Q: What does PET-OMat-S (machine-learned potential) give for La₂RhPdB₂N₂ in No. 5?
A: The atomic volume is 14 Å3/atom.

Task: estimate the hybrid DFT (HSE06) result for Mg₄MnSe₄Te in No. 82.
Answer: atomic volume 28 Å3/atom